{"formula": "Ge3Te4", "sg": "R-3m", "xc": "optB86b-vdW", "density [g/cm³]": 6.32, "energy above competing phases [meV/atom]": 26, "states at Fermi level [per eV per atom]": 0.64}
{"formula": "Cs4GeTe4", "sg": "P-43n", "xc": "r²SCAN+rVV10", "density [g/cm³]": 4.26, "energy above competing phases [meV/atom]": 9, "cohesive energy [eV/atom]": 2.93}